monoclinic AsGa4InSb4 in Cm, neutral As interstitial (As_i), pure-element reservoirs, 30-atom supercell / r2SCAN meta-GGA / formation energy: 2.8 eV